Simulation summary

LC-ωPBE-D3(BJ)/SMD//B3LYP-D4 run on Si-N cleavage reaction in silicon nitride wet etching by aqueous H2F3⁻ (model cluster Si(OH)3-NHSi(OH)3), microsolvated by 3 extra waters, 1 mol/L etchant, associative route (remark: this method missed its lab check; ωB97M-V's Si-N barriers are far below those from measured etch rates) finished: Gibbs energy of activation at 25 °C taken as the largest increase from the reactants or any preceding minimum = 44.8 kJ/mol, log10 k (Eyring, per bond, k in s⁻¹, 25 °C, 1 M etchant) = 4.9
harmonic transition-state theory on RPBE//rev-vdW-DF2 run on the reaction HCl* → Cl* + H* on Si-terminated NiSi2(111) precovered with 9.5 Cl per nm², 1.15 nm² cell (remark: the surface itself rearranges; the layer rearranges into a higher form than its reference, and a lower one may exist) finished: log10 of the rate constant of the forward reaction in s⁻¹ at 200 °C = -8.4, log10 of the rate constant of the forward reaction in s⁻¹ at 300 °C = -4.9, log10 of the rate constant of the forward reaction in s⁻¹ at 400 °C = -2.5, base-10 logarithm of the per-site reverse rate constant in s⁻¹ at 300 °C and unit coverages = 2.9, log10(reaction probability per collision from the gas) at 300 °C, site blocking by the layer ignored = -19.4
r2SCAN meta-GGA run on Al3 Ta1 in I4/mmm, D022 structure, uniaxial tension along [001] at a constant hydrostatic pressure of 4 GPa, all other stress components relaxed, stress and strain measured from the hydrostatic state finished: minimum acoustic wave modulus ρv_min² (15% strain in tension) = 36.5 GPa
r²SCAN+rVV10 on r²SCAN geometries run on interstitial Ge atom in organosilicate glass (SiCOH) with a single methyl group per Si, total charge 0, sample mean over the set of cells (remark: not checked against measurements; the glass is a bond-switching model; a lower path may be missing) finished: migration energy barrier to a distance of 10 Å, referenced to the lowest site = 2.77 eV